{"compound": "orthorhombic Ta8SbSe", "space_group": "Pmm2", "method": "DFT-r2SCAN", "mass density [g/cm^3]": 14.69, "decomposition energy (negative if stable) [meV/atom]": 177, "E_coh per atom [eV/atom]": 6.95, "Fermi-level density of states [per eV per atom]": 0.61}
{"compound": "In7SnGe7BO28", "space_group": "P1", "method": "DFT-r2SCAN", "mass density [g/cm^3]": 5.71, "E_coh per atom [eV/atom]": 4.83}
{"compound": "Ca3CeAgV3O13", "space_group": "P-1", "method": "r2SCAN+U", "mass density [g/cm^3]": 4.28, "decomposition energy (negative if stable) [meV/atom]": 29}
{"compound": "tetragonal Co2Fe3TiN", "space_group": "P4/mmm", "method": "DFT-r2SCAN", "mass density [g/cm^3]": 7.30, "decomposition energy (negative if stable) [meV/atom]": 159, "E_coh per atom [eV/atom]": 5.24, "Fermi-level density of states [per eV per atom]": 0.54}
{"compound": "ZrNiPd2", "space_group": "R3m", "method": "DFT-r2SCAN", "mass density [g/cm^3]": 10.02, "E_coh per atom [eV/atom]": 5.31, "Fermi-level density of states [per eV per atom]": 0.337}
{"compound": "CdO", "space_group": "F-43m", "method": "r2SCAN+rVV10", "mass density [g/cm^3]": 6.61, "decomposition energy (negative if stable) [meV/atom]": 130, "E_coh per atom [eV/atom]": 3.27, "measured": "CdO (Fm-3m): cohesive energy = 148 kcal/mol (six-coordinate structure); CdO (rock-salt, Fm-3m): density = 8.15 g/cm³"}
{"compound": "hexagonal AlZr2N", "space_group": "P63/mmc", "method": "DFT-r2SCAN", "mass density [g/cm^3]": 5.65, "decomposition energy (negative if stable) [meV/atom]": 57, "E_coh per atom [eV/atom]": 6.14, "Fermi-level density of states [per eV per atom]": 0.37}
{"compound": "rhombohedral aluminum nitride", "space_group": "R-3", "method": "DFT-r2SCAN", "mass density [g/cm^3]": 2.87, "decomposition energy (negative if stable) [meV/atom]": 220, "E_coh per atom [eV/atom]": 5.60, "measured": "AlN (P63mc): cohesive energy = 5.76 eV per atom (heats of formation); AlN (wurtzite, P63mc): density = 3.3 g/cm³ (298 K)"}
{"compound": "BiVWO7", "space_group": "P-1", "method": "r2SCAN+rVV10", "mass density [g/cm^3]": 7.20, "decomposition energy (negative if stable) [meV/atom]": 46, "E_coh per atom [eV/atom]": 5.77}
{"compound": "skutterudite cobalt triarsenide", "method": "DFT-r2SCAN", "mass density [g/cm^3]": 6.83, "decomposition energy (negative if stable) [meV/atom]": -77, "E_coh per atom [eV/atom]": 3.62, "measured": "density = 6.73 g/cm³ (skutterudite)"}
{"compound": "orthorhombic VCuKRbSe4", "space_group": "F222", "method": "DFT-r2SCAN", "mass density [g/cm^3]": 4.00, "decomposition energy (negative if stable) [meV/atom]": 2, "E_coh per atom [eV/atom]": 3.60}
{"compound": "rhombohedral LaCs2Sb4O12Cl", "space_group": "R-3", "method": "r2SCAN+rVV10", "mass density [g/cm^3]": 4.99, "decomposition energy (negative if stable) [meV/atom]": -1, "E_coh per atom [eV/atom]": 4.67}
{"compound": "Sr3V2O7(O2)", "space_group": "Cm", "method": "DFT-r2SCAN", "mass density [g/cm^3]": 4.55, "decomposition energy (negative if stable) [meV/atom]": 78, "E_coh per atom [eV/atom]": 5.70}
{"compound": "rhombohedral cesium orthoborate", "space_group": "R-3c", "method": "DFT-r2SCAN", "mass density [g/cm^3]": 4.45, "decomposition energy (negative if stable) [meV/atom]": 58, "E_coh per atom [eV/atom]": 4.39}
{"compound": "trigonal Hf16Sc22N39", "space_group": "P3m1", "method": "r2SCAN+rVV10", "mass density [g/cm^3]": 8.27, "decomposition energy (negative if stable) [meV/atom]": 34, "E_coh per atom [eV/atom]": 7.20, "Fermi-level density of states [per eV per atom]": 0.17}
{"compound": "tetragonal InTlP2", "space_group": "I-42d", "method": "DFT-r2SCAN", "mass density [g/cm^3]": 5.94, "decomposition energy (negative if stable) [meV/atom]": 106, "E_coh per atom [eV/atom]": 2.93}